compound, case, method, remark, result
CpIr(C2H4)2/SiH3Cl thermal ALD process for IrSi on Si-terminated IrSi(011) (b < a < c), "doses: 10 Pa for 2 s then 100 Pa for 10 s, with 5 s purges", a mean-field microkinetic model on r2SCAN+rVV10//rev-vdW-DF2 (worse than guessing on published processes), "this model missed its lab check; growth from the precursor alone may be false; the model has no sink for the precursor's carbon, so any that stays limits growth; some by-products' volatility is assumed; self-limited growth, off the film's composition, with solid SiC favoured", net growth per cycle (GPC) of Ir at 400 °C 1.4 atoms/nm²; net growth per cycle (GPC) of Si at 400 °C 2.4 atoms/nm²
IrCl(CO)3/H2 thermal ALD process for Ir on Ir(111), "doses: 10 Pa for 2 s then 100 Pa for 10 s, with 5 s purges", a mean-field microkinetic model on rev-vdW-DF2 (worse than guessing on published processes), "this model missed its lab check; the model has no sink for the precursor's carbon, so any that stays limits growth; self-limited growth", net growth per cycle (GPC) of Ir at 100 °C 0.52 atoms/nm²; net growth per cycle (GPC) of Ir at 200 °C 10 atoms/nm²